Computed values

With SevenNet-l3i5+D3(BJ) (machine-learned potential), we obtain for monoclinic CsRbPdSe2 in No. 12 a G_VRH of 11.16 GPa, a VRH Young's modulus of 29.63 GPa, a maximum zone-centre vibrational frequency of the computational cell of 198.9 cm-1, a Rb2PdSe2–Cs2PdSe2 mixing energy (Immm endmembers as reference) of 5.992 meV per atom, a Poisson's ratio (Voigt–Reuss–Hill average) of 0.328 and a polycrystalline longitudinal sound velocity of 2.885 km/s. Calculations on monoclinic Pb3S2Br2 in No. 12 with MACE-MPA-0 (machine-learned potential) yield a G_VRH of 6.42 GPa, a VRH Young's modulus of 16.68 GPa, a Poisson's ratio (Voigt–Reuss–Hill average) of 0.300, a polycrystalline longitudinal sound velocity of 1.977 km/s, a polycrystalline transverse sound velocity of 1.058 km/s and a Θ_D (elastic) of 107.6 K. With PET-OMat-S (machine-learned potential), we obtain for orthorhombic Pb3ZnSTe3 in No. 38 a G_VRH of 14.20 GPa, a VRH Young's modulus of 36.68 GPa, a Poisson's ratio (Voigt–Reuss–Hill average) of 0.291, a polycrystalline longitudinal sound velocity of 2.648 km/s, a polycrystalline transverse sound velocity of 1.437 km/s and a Θ_D (elastic) of 148.5 K. Calculations on monoclinic Hf2Co3Si4 in No. 14 with MACE-MPA-0 (machine-learned potential) yield a G_VRH of 101.5 GPa, a VRH Young's modulus of 257.7 GPa, a Poisson's ratio (Voigt–Reuss–Hill average) of 0.269, a polycrystalline longitudinal sound velocity of 5.969 km/s, a polycrystalline transverse sound velocity of 3.355 km/s and a Θ_D (elastic) of 470.1 K. Calculations on hexagonal La3Pd2CuAl3 in No. 189 with MACE-MPA-0 (machine-learned potential) yield a G_VRH of 27.53 GPa, a VRH Young's modulus of 72.22 GPa, an elastic constant C11 of 84.45 GPa, an elastic constant C12 of 43.18 GPa, an elastic constant C13 of 56.34 GPa and an elastic constant C33 of 104.6 GPa. With HSE06, we obtain for cubic Ca4Po3Te in No. 221 a G_VRH of 22.94 GPa, a VRH Young's modulus of 57.48 GPa, a CaPo–CaTe mixing energy (Fm-3m endmembers as reference) of 4.007 meV per atom, a Poisson's ratio (Voigt–Reuss–Hill average) of 0.253, a polycrystalline longitudinal sound velocity of 3.542 km/s and a polycrystalline transverse sound velocity of 2.037 km/s. With PET-MAD-S 1.6 (machine-learned potential), we obtain for monoclinic Sc6Te2Se in No. 12 a G_VRH of 38.14 GPa, a VRH Young's modulus of 96.71 GPa, a Poisson's ratio (Voigt–Reuss–Hill average) of 0.268, a polycrystalline longitudinal sound velocity of 4.966 km/s, a polycrystalline transverse sound velocity of 2.796 km/s and a Θ_D (elastic) of 326.4 K. Calculations on Au3Sn2 in Fdd2 with PET-OMat-S (machine-learned potential) yield a G_VRH of 12.31 GPa, a VRH Young's modulus of 35.16 GPa, a Poisson's ratio (Voigt–Reuss–Hill average) of 0.428, a polycrystalline longitudinal sound velocity of 2.776 km/s, a polycrystalline transverse sound velocity of 0.986 km/s and a Θ_D (elastic) of 119.6 K. With PET-OMat-S (machine-learned potential), we obtain for hexagonal Co4Ni3 in No. 176 a G_VRH of 93.89 GPa, a VRH Young's modulus of 238.8 GPa, an elastic constant C11 of 311.6 GPa, an elastic constant C12 of 119.2 GPa, an elastic constant C13 of 88.68 GPa and an elastic constant C33 of 352.2 GPa. With PET-OMAD-S (machine-learned potential), we obtain for TiRh8 in I4/mmm a G_VRH of 153.6 GPa, a VRH Young's modulus of 384.9 GPa, an elastic constant C11 of 488.2 GPa, an elastic constant C12 of 105.4 GPa, an elastic constant C13 of 186.3 GPa and an elastic constant C33 of 402.0 GPa. Calculations on rhombohedral In2TeSe in No. 166 with PET-MAD-S 1.6 (machine-learned potential) yield a G_VRH of 18.10 GPa, a VRH Young's modulus of 47.94 GPa, an elastic constant C11 of 68.98 GPa, an elastic constant C12 of 33.35 GPa, an elastic constant C13 of 34.71 GPa and an elastic constant C33 of 66.64 GPa. With EAM (force field), we obtain for tetragonal WMo8 in No. 139 a G_VRH of 126.9 GPa, a VRH Young's modulus of 329.9 GPa, an elastic constant C11 of 464.1 GPa, an elastic constant C12 of 179.7 GPa, an elastic constant C13 of 179.7 GPa and an elastic constant C33 of 464.1 GPa.